Calculations on Cs₂RuCl₆ (Fm3̄m, No. 225) with DFT-PBEsol yield a volume of 28.8 Å³/atom.
With DFT-HSE06, we obtain for P substituting for S in CsLiFeS2 (Cmme) (1 in 12) (remark: doubtful: the cells may be in different spin or electronic states, so their differences needn't come from the stated change) a substitution energy of 2.19 eV.
Calculations on a neutral Al-on-Ti antisite in Ti₂Cu₃Al (P6₃/mmc, No. 194) (36 atoms/cell) with SOGGA yield a density of states within about 0.4 eV of the Fermi level of 0.855 states/eV per atom, a spin polarisation near the Fermi level of 16.51 %, a net spin moment of the cell of 12.95 μB and a largest spin moment on one atom of 0.877 μB.
With DFT-PBEsol, we obtain for a (100)-oriented CsK₂AsO₄ surface (I4̄2m, No. 121) (film thickness 15.9 Å) an ionization energy of 5.23 eV.
With r²SCAN+D3(BJ)-ATM, we obtain for Ti₄TaN₄ (I4/m, No. 87) a density of states within about 0.4 eV of the Fermi level of 0.395 states/eV per atom.
With DFT-PBEsol, we obtain for Y₃Pt₂Ni (P2₁/m, No. 11) a calculated band gap of 0.00 eV.
With DFT-r2SCAN, we obtain for a thin (110)-oriented layer of TaPt₅ (~14 Å thick ({311} of the parent cubic lattice), outermost Pt replaced by Pd) a work function of 4.79 eV.
With vdW-DF2, we obtain for a neutral N-on-C antisite (site 1 of 2) in K₃ReC₄N₄O₂ (P1̄, No. 2) (28 atoms/cell) a net spin moment of the cell of 1 μB and a largest spin moment on one atom of 0.259 μB.
With DFT-PBEsol, we obtain for Ba8N4BrClI2 (P2/m) (remark: doubtful: it relaxed to a cell whose proportions differ from the given one's by over 8%) a calculated band gap of 0.93 eV.
Calculations on Ru₃PtAl₄ (Pmmm, No. 47) with OFR2 yield a density of states within about 0.4 eV of the Fermi level of 0.528 states/eV per atom.
Calculations on InGa₃Te₂Se₂ (Cm, No. 8) with MS0 yield a mean electron mass of 0.13 m_e.
Calculations on a (001)-oriented Tl₆SePo₂ surface (C2/m, No. 12) (film thickness 8.2 Å) with DFT-PBEsol yield an electron affinity of 4.12 eV.